With MS-B86bl, we obtain for the gallium tin antimonide GaSn₂Sb (I4̄2d) (remark: doubtful: it includes the strain energy of another functional's geometry) an energy of formation of 0.0 eV/atom.
With BEEF-vdW, we obtain for Sc_Au in purple plague (AuAl₂) (Fm3̄m) (substituted fraction x = 1/16) (remark: doubtful) a density of states within about 0.4 eV of the Fermi level of 0.303 states/eV per atom.
Calculations on intermetallic V₃W₃Mo₂ (Immm) with DFT (PBEsol) yield a volume of 14 Å³/atom.
With evGW@r²SCAN, we obtain for the indium gallium aluminum phosphide In₂GaAl₃P₆ (C2) a calculated widest gap near the Fermi level of 2.217 eV and a calculated gap between filled and empty levels of 2.217 eV.
With HSE06 hybrid DFT, we obtain for an ordered Mg₀.₄Cd₀.₂Zn₀.₄Se(100) slab (I4̄m2) (8.2 Å thick) a calculated smallest direct gap of 2.809 eV.
With rev-vdW-DF2, we obtain for ordered Ni₅SiSe₀.₅S₁.₅ (Amm2) a density of states within about 0.4 eV of the Fermi level of 0.583 states/eV per atom and an energy of mixing from Ni5SiSe2 and Ni5SiS2 in the I4/mmm structure of -0.588 meV/atom.
With HSEsol, we obtain for an intermetallic V₃WRu₂(010) slab (Cmmm) (6.4 Å thick) a calculated band gap of 0.0 eV.
Calculations on an intermetallic Ba₂Au₅Ga(100) slab (I4mm) (13.0 Å thick) with HSE12 (remark: doubtful: the cells may differ in a second way, such as a distortion that only some of them made, so their differences needn't come from the stated change) yield a work function of 3.8 eV.
Calculations on a neutral Zr vacancy (4-fold site) in Zr3Ge2 (P4/mbm) (30-atom cell) with r2SCAN meta-GGA yield a density of states within about 0.4 eV of the Fermi level of 0.635 states/eV per atom.
With r2SCAN meta-GGA, we obtain for ZrTi4Fe5 (P4/mmm) a density of states within about 0.4 eV of the Fermi level of 0.389 states/eV per atom.
Calculations on a neutral Cd vacancy (6-fold site) in CdZnSiO4 (Cm) (28-atom cell) with DFT (PBEsol) (remark: doubtful: the moment doesn't fit the electron count, so bands are partly filled on this k-mesh) yield a net spin moment of the cell of 1.124 μB and a largest spin moment on one atom of 0.229 μB.
Calculations on the lanthanum palladium platinum germanide La₃PdPtGe₄ (Cm) with r2SCAN meta-GGA yield a volume of 23 Å³/atom.
With r²SCAN+rVV10, we obtain for monoclinic zinc tungstate a calculated widest gap near the Fermi level of 3.286 eV and a calculated gap between filled and empty levels of 3.286 eV.
Calculations on H-phase Ti₂AlC with r²SCAN-L yield a density of states within about 0.4 eV of the Fermi level of 0.396 states/eV per atom.
With HSE06 hybrid DFT, we obtain for a (100) film of SrIn2Bi (about 10 Å thick (on the ordered crystal's own axes), with Ga for the outermost In) a work function of 3.5 eV.
With PBEsol+DMFT, we obtain for V_Cr⁰ in CrAsSe (P2₁3) (periodic cell with 24 atoms) a largest lasting moment of a d shell in the paramagnet of 3.398 μB and a largest instantaneous moment of a d shell of 3.602 μB.
Calculations on an UPTe(100) slab (I4/mmm) (8.0 Å thick) with SevenNet-l3i5 (machine-learned potential) yield a surface energy of 0.7 J/m2.
Calculations on Al_As⁰ (next to 1 Al, 1 As and 2 In) in ordered In₀.₅Al₀.₅As (Amm2) (48-atom host supercell, chemical potentials taken from the elemental phases) with r2SCAN meta-GGA yield a defect formation energy of -0.1 eV.
With evGW0@r²SCAN, we obtain for Te_Se (site 2 of 2) in ordered ZnS₀.₂₅Se₀.₇₅ (P4̄m2) (substituted fraction x = 1/12) a calculated widest gap near the Fermi level of 2.602 eV and a calculated gap between filled and empty levels of 2.602 eV.
Calculations on the (100) surface of SrMgSn (Pnma) (4.0 Å film) with DFT-LDA (remark: doubtful: it includes the strain energy of another functional's geometry) yield a surface energy of 0.9 J/m2.
Calculations on Ta_W⁰ in hafnium tantalum tungsten silicide HfTaW₂Si₂ (Fmm2) (periodic cell with 36 atoms) with DFT (PBEsol) yield a density of states within about 0.4 eV of the Fermi level of 0.653 states/eV per atom.
With r2SCAN meta-GGA, we obtain for the (110) facet of lithium calcium bromide Li₂CaBr₄ (C2/m) (8.1 Å thick) a surface energy of 0.3 J/m2.
With rMS-RPBEl, we obtain for the (11-20) surface of Pt2Al3 (P-3m1) (4.2 Å film) (remark: doubtful: it includes the strain energy of another functional's geometry) a surface energy of 1.6 J/m2.
With optB88-vdW, we obtain for an intermetallic CaCuBi(110) slab (F4̄3m) (7.0 Å thick) an ionization energy of 4.0 eV.
Calculations on a Ga₂STe₂(100) slab (Imm2) (12.3 Å thick) with HSEsol+SOC yield a calculated band gap of 2.3 eV.
With r2SCAN meta-GGA, we obtain for Ti_Cr in intermetallic Ta₂Cr (I4/mmm) (substituted fraction x = 1/9) a substitution energy of 0.3 eV.
With r²SCAN+SOC, we obtain for an intermetallic Ag₂Al(100) slab (P4/nmm) (5.7 Å thick) a density of states within about 0.2 eV of the Fermi level of 0.293 states/eV per atom.
With optB88-vdW, we obtain for Hg_In in intermetallic Ca₂Zn₃In (Cm) (substituted fraction x = 1/4) a density of states within about 0.4 eV of the Fermi level of 0.502 states/eV per atom.
Calculations on Bi_Te (site 6 of 6) in Cd₅Zn₂STe₆ (P1) (substituted fraction x = 1/12) with HSE06 hybrid DFT (remark: doubtful) yield a net spin moment of the cell of 0.999 μB.
With OFR2, we obtain for V_Pt⁰ in intermetallic Sc₂Pt₂In (P4/mbm) (30-atom host supercell, chemical potentials taken from the elemental phases) (remark: doubtful: it includes the strain energy of another functional's geometry) a defect formation energy of 2.1 eV.
Calculations on wurtz-kesterite Ag₂ZnSiS₄ with WC yield a calculated widest gap near the Fermi level of 1.597 eV and a calculated gap between filled and empty levels of 1.597 eV. In experiments on it, the optical gap is 3.28 eV.
With r2SCAN meta-GGA, we obtain for an intermetallic Zr₂NbPd(110) slab (P4/mmm) (4.7 Å thick) (remark: doubtful) a density of states within about 0.2 eV of the Fermi level of 1.221 states/eV per atom.